DFT results

amorphous In-Ga-Zn-O (In:Ga:Zn = 3:1:1), metal with a share of the trapped electrons at an O vacancy holding one H (charge -1; with two electrons trapped on metals); DFT-r2SCAN (remark: such values missed their lab check, which had only other elements; a learned potential made the glass; most sites may ionize in a larger cell; some sites include a lasting rearrangement of the glass; most sites are probably less stable than at charge +1); mean magnitude of the ¹¹⁵In quadrupolar coupling constant C_Q over the 3 sites coordinated by 5 O: 140 MHz